First-principles data

CuSc2Y (Cmcm, #63), (110) slab, 8.5 Å film by mBEEF (remark: doubtful: it includes the strain energy of another functional's geometry) -> surface energy 1.35 J/m2
Al2As2Sr (P63/mmc, #194), (11-20) slab, 4.0 Å film by r²SCAN -> surface energy 0.65 J/m2
RuTi2W (P4/mmm, #123), (110) slab, 10.9 Å film by GGA-PBEsol -> surface energy 2.86 J/m2
Au2Ga2Zn (P-3m1, #164), (0001) slab, 10.5 Å film by GGA-PBEsol -> surface energy 0.67 J/m2
Pt3Ru (P4/mmm, #123), (110) slab, 9.7 Å film by DFT-LDA (remark: doubtful: it includes the strain energy of another functional's geometry) -> surface energy 2.74 J/m2
GeMnSc (I4/mmm, #139), (001) slab, 13.4 Å film by PBEsol+SOC -> surface energy 0.96 J/m2
RbSbSr (P4/nmm, #129), (100) slab, 11.2 Å film by PET-OMat-S+D3(BJ) (machine-learned potential) -> surface energy 0.44 J/m2
magnesium dicarbide (MgC2) (P42/mnm, #136), (100) slab, 7.8 Å film by PET-OMAD-S (machine-learned potential) -> surface energy 1.17 J/m2
La3CrAl3Ge2 (P-62m), (10-10) surface, 6.2 Å film by HSE (remark: doubtful: it includes the strain energy of another functional's geometry) -> surface energy 1.10 J/m2
CuFSeSr (P4/nmm, #129), (100) slab, 8.0 Å film by N12-SX (remark: doubtful: it includes the strain energy of another functional's geometry) -> surface energy 0.53 J/m2
AlTi3Zn (Cmcm, #63), (010) slab, 10.3 Å film by vdW-DF-cx (remark: doubtful: it includes the strain energy of another functional's geometry) -> surface energy 2.62 J/m2
RhS2Te (R-3m, #166), (11-20) slab, 7.1 Å film by r2SCAN+D3(BJ)-ATM+SOC (remark: doubtful: it includes the strain energy of another functional's geometry) -> surface energy 0.83 J/m2
VPt4 (I4/m), (101) surface, 9.8 Å film by GGA-PBEsol -> surface energy 2.63 J/m2
Au6Ag2In (C2/m), (010) surface, 4.2 Å film by HSE (remark: doubtful: it includes the strain energy of another functional's geometry) -> surface energy 0.87 J/m2
Co3Cu (R-3m, #166), (11-20) slab, 7.4 Å film by HSE (remark: doubtful: it includes the strain energy of another functional's geometry) -> surface energy 1.87 J/m2
AgInSn3 (C2/m), (001) surface, 5.8 Å film by r2SCAN+SOC (remark: doubtful: it includes the strain energy of another functional's geometry) -> surface energy 0.33 J/m2
Mo2V3W3 (Immm, #71), (010) slab, 4.4 Å film by GGA-PBEsol -> surface energy 3.25 J/m2
CdO (Pm-3n), (111) surface, 3.6 Å film by GGA-PBEsol -> surface energy 0.52 J/m2; vs observed: CdO (Fm-3m): mean surface energy 0.5 J/m² (rough surface enthalpy from heat of dissolution of powder, heat of solution calorimetry)
InSnZr (Cmcm, #63), (001) slab, 6.2 Å film by HSEsol (remark: doubtful: it includes the strain energy of another functional's geometry) -> surface energy 1.37 J/m2
CN2O3Ti6 (C2/m, #12), (100) slab, 19.1 Å film by HSE12 (remark: doubtful: it includes the strain energy of another functional's geometry) -> surface energy 1.52 J/m2
Ag5Pd4 (I4/mmm, #139), (001) slab, 7.9 Å film by PET-OMAD-S (machine-learned potential) -> surface energy 1.41 J/m2
Ba2Li3N4Ta (C2/c, #15), (001) slab, 14.4 Å film by HSE -> surface energy 0.89 J/m2
Mg3Au2In (P4/mmm), (110) surface, 9.4 Å film by DFT-LDA -> surface energy 1.05 J/m2
Ir7Rh3 (C2/m, #12), (010) slab, 5.7 Å film by HSE (remark: doubtful: it includes the strain energy of another functional's geometry) -> surface energy 3.19 J/m2